Calculated properties

DFT-r2SCAN predicts that CaY₂Pd [#123] has a formation energy from the elements of -0.39 eV atom⁻¹.
DFT-PBEsol gives Hf2Zr2S5O [Cm] a formation energy from the elements of -1.90 eV atom⁻¹.
MACE-MPA-0 (machine-learned potential) gives Lu₄Sc₂Zn₅Si [#8] a formation energy from the elements of -0.41 eV atom⁻¹.
DFT-r2SCAN predicts that LaGaSe2 [Pmc21] has a formation energy from the elements of -1.60 eV atom⁻¹.
r2SCAN+rVV10 predicts that Ta₂NbSe₆H₃ [#8] (remark: doubtful: it includes the strain energy of another functional's geometry) has a formation energy from the elements of -0.84 eV atom⁻¹.
DFT-r2SCAN predicts that MgTi₂Mo [#123] has a formation energy from the elements of -0.03 eV atom⁻¹.
DFT (LDA) predicts that Rh₃Al₄ [#166] (remark: doubtful: it includes the strain energy of another functional's geometry) has a formation energy from the elements of -0.92 eV atom⁻¹.
DFT-HSE06 predicts that IrAsTe [#29] (remark: doubtful: two programs disagree under PBEsol) has a formation energy from the elements of -0.66 eV atom⁻¹.